Q: What does DFT-r2SCAN give for In3Ag5 in Amm2?
A: The enthalpy of formation is -0.04 eV atom⁻¹.

Task: estimate the B3PW91 result for Rb2ZrBr5Cl in I4mm (remark: doubtful: it includes the strain energy of another functional's geometry).
Answer: mixing energy relative to Rb2ZrBr6 and Rb2ZrCl6 in the Fm-3m structure 0.756 meV/atom

Q: What does HISS give for a (010) film of K2NaGaAs2 (about 7 Å thick, with Rb for the outermost K)?
A: The electron affinity χ is 0.93 eV.

Task: estimate the DFT-r2SCAN result for Sn substituting for Pb in Pb2GeBr6 in P-31m (1 in 6).
Answer: theoretical largest Eg near the Fermi energy 2.451 eV and theoretical E_LUMO − E_HOMO 2.451 eV

Task: estimate the DFT-r2SCAN result for a slab model of the (100) surface of LaIrAl3 (thickness ≈ 9 Å, Ga substituted for the outermost Al) (remark: doubtful).
Answer: mean density of states in a window of roughly ±0.2 eV centred on EF 0.560 states/eV per atom

Q: What does DFT-r2SCAN give for the (10-10) surface of YAgAl4Ge2 in R-3m (6.1 Å film)?
A: The mean density of states in a window of roughly ±0.2 eV centred on EF is 0.401 states/eV per atom.

Q: What does DFT-HSE06 give for V(Hf) (q = 0) (next to 3 C and 3 N) in Hf3ZrC2N2 in C2/m (cell size N_atoms = 32)?
A: The mean density of states in a window of roughly ±0.4 eV centred on EF is 0.145 states/eV per atom.

Q: What does DFT-HSE06 give for a neutral K-on-Na antisite in KNaS in P4/nmm (24-atom cell, from the pure elements) (remark: doubtful: it includes the strain energy of another functional's geometry)?
A: The energy of formation is 0.64 eV.

Q: What does DFT-r2SCAN give for Zr3GaN in Cmcm?
A: The mean density of states in a window of roughly ±0.2 eV centred on EF is 0.531 states/eV per atom.

Task: estimate the DFT (LDA) result for CaMg2CdTe2Se2 in I4/mmm.
Answer: C33 115.5 GPa, C44 28.31 GPa, highest phonon frequency at q = 0 for the cell used in the calculation 218.0 cm^-1, polycrystalline Poisson's ratio ν (Hill average) 0.265, speed of sound (longitudinal, polycrystalline) 4.418 km s⁻¹ and polycrystalline transverse sound velocity 2.499 km s⁻¹

Task: estimate the DFT-HSE06 result for Li2CdSiTe4 in I-42m.
Answer: incompressibility 29 GPa

Task: estimate the r2SCAN+rVV10 result for Li2RuBr6 in R-3.
Answer: reflectivity R(λ = 589 nm) 16.39 %, index of refraction at 589 nm 2.263, extinction coefficient κ (λ = 589 nm) 0.423, index of refraction at 193 nm 1.638 and extinction coefficient κ (λ = 193 nm) 0.092